First-principles data

HISS run on cubic Y₂O₃ (Ia3̄, #206), Ni incorporated on the Y sublattice (Ni_Y), 6-fold O-coordinated Y site, mean distance 2.28 Å, total magnetic moment 1 μB for q = -2 and 0 μB for q = -3, metastable configuration for q = -3 (remark: it has rearranged away from the named sites; a lower electronic state was found; one charge would lose its carrier to a band; such values missed their lab check) finished: E(q = -2, Req of q = -3) − E(q = -2, Req of q = -2) = 1.49 eV, E(q = -3, Req of q = -2) − E(q = -3, Req of q = -3) = 1.79 eV
TASK run on a Ge dangling bond (backed by two Si and one Ge) with added F near the interface of SiO2 on relaxed Si0.75Ge0.25(001), 0.9 Å into the Si0.75Ge0.25 from interface 1 (remark: one site in one model; one charge is only metastable; a lower structure may be missing; the passivant doesn't stay bonded at the defect; the defect moves or rebonds away from this site; the same calculation in HSE06 missed its lab check) finished: 0/-1 CTL relative to the Si₀.₇₅Ge₀.₂₅ VBM = 1.62 eV, 0/-2 CTL relative to the Si₀.₇₅Ge₀.₂₅ VBM = 1.48 eV, -1/-2 CTL relative to the Si₀.₇₅Ge₀.₂₅ VBM = 1.34 eV